Calculated properties

- Mn4Al3 (I4/mmm, tetragonal): PET-OMat-S (machine-learned potential) elastic modulus C44 163.7 GPa, Poisson's ratio from the Hill-averaged bulk and shear moduli 0.221, longitudinal acoustic velocity (polycrystalline average) 7.116 km/s, speed of sound (shear waves, polycrystal) 4.260 km/s, θD^el 612.3 K
- BaSr2Fe2SnO9 (P-3m1, trigonal): MACE-MPA-0 (machine-learned potential) elastic modulus C44 64.41 GPa, frequency of the highest optical mode at Γ in the computed cell 639.9 cm^-1, Poisson's ratio from the Hill-averaged bulk and shear moduli 0.272, longitudinal acoustic velocity (polycrystalline average) 6.123 km/s, speed of sound (shear waves, polycrystal) 3.427 km/s, θD^el 482.8 K
- Hf3Zr4TaN8 (P3m1): PET-OMat-S (machine-learned potential) elastic modulus C44 115.4 GPa, Poisson's ratio from the Hill-averaged bulk and shear moduli 0.260
- WRh4Pt4 (I4/mmm, tetragonal): MACE-MPA-0 (machine-learned potential) elastic modulus C44 145.0 GPa, Poisson's ratio from the Hill-averaged bulk and shear moduli 0.305, longitudinal acoustic velocity (polycrystalline average) 4.982 km/s, speed of sound (shear waves, polycrystal) 2.639 km/s, θD^el 356.4 K
- Zr3Ti3GaSb2 (P-62m, hexagonal): SevenNet-0 (machine-learned potential) elastic modulus C44 25.71 GPa, Poisson's ratio from the Hill-averaged bulk and shear moduli 0.397
- SrCoO6At (P312, trigonal): PET-MAD-S 1.6 (machine-learned potential) elastic modulus C44 42.36 GPa, Poisson's ratio from the Hill-averaged bulk and shear moduli 0.315, longitudinal acoustic velocity (polycrystalline average) 5.097 km/s, speed of sound (shear waves, polycrystal) 2.651 km/s, θD^el 366.4 K
- YbHBr (P4/nmm, tetragonal): PBEsol elastic modulus C44 15.65 GPa, Poisson's ratio from the Hill-averaged bulk and shear moduli 0.188, longitudinal acoustic velocity (polycrystalline average) 2.474 km/s, speed of sound (shear waves, polycrystal) 1.533 km/s, θD^el 189.8 K
- Y2Sc4Ge3O2 (I4/mmm, tetragonal): SevenNet-0 (machine-learned potential) elastic modulus C44 26.94 GPa, Poisson's ratio from the Hill-averaged bulk and shear moduli 0.334
- WFePt2 (I4/mmm): EAM (force field) elastic modulus C44 86.78 GPa, Poisson's ratio from the Hill-averaged bulk and shear moduli 0.414, longitudinal acoustic velocity (polycrystalline average) 4.028 km/s, speed of sound (shear waves, polycrystal) 1.540 km/s, θD^el 213.1 K
- RhCo (I4_1/amd, tetragonal): PET-OMat-S (machine-learned potential) elastic modulus C44 155.6 GPa, Poisson's ratio from the Hill-averaged bulk and shear moduli -0.022, longitudinal acoustic velocity (polycrystalline average) 4.473 km/s, speed of sound (shear waves, polycrystal) 3.196 km/s, θD^el 445.9 K
- Co3Cu (R-3m): MEAM (force field) elastic modulus C44 62.88 GPa, Poisson's ratio from the Hill-averaged bulk and shear moduli 0.330, longitudinal acoustic velocity (polycrystalline average) 5.760 km/s, speed of sound (shear waves, polycrystal) 2.901 km/s, θD^el 431.5 K
- NbCo3 (R-3m, rhombohedral): SevenNet-l3i5 (machine-learned potential) elastic modulus C44 51.90 GPa, Poisson's ratio from the Hill-averaged bulk and shear moduli 0.378, longitudinal acoustic velocity (polycrystalline average) 5.714 km/s, speed of sound (shear waves, polycrystal) 2.533 km/s, θD^el 370.6 K
- TiAg4 (I4/m, tetragonal): PBEsol elastic modulus C44 78.23 GPa, Poisson's ratio from the Hill-averaged bulk and shear moduli 0.338, longitudinal acoustic velocity (polycrystalline average) 4.467 km/s, speed of sound (shear waves, polycrystal) 2.210 km/s, θD^el 291.1 K
- BeCd3S2Te2 (R3m, rhombohedral): PBEsol elastic modulus C44 14.03 GPa, Poisson's ratio from the Hill-averaged bulk and shear moduli 0.349, longitudinal acoustic velocity (polycrystalline average) 3.827 km/s, speed of sound (shear waves, polycrystal) 1.845 km/s, θD^el 207.9 K
- MoBiF6 (R-3, rhombohedral): PBEsol elastic modulus C44 25.80 GPa, maximum local spin moment 1.903 Bohr magnetons, Poisson's ratio from the Hill-averaged bulk and shear moduli 0.032, longitudinal acoustic velocity (polycrystalline average) 2.233 km/s, speed of sound (shear waves, polycrystal) 1.552 km/s, θD^el 194.3 K
- Mg3V2O8 (R-3m, rhombohedral): HISS elastic modulus C44 75.45 GPa, Poisson's ratio from the Hill-averaged bulk and shear moduli 0.260, longitudinal acoustic velocity (polycrystalline average) 7.992 km/s, speed of sound (shear waves, polycrystal) 4.551 km/s, θD^el 681.0 K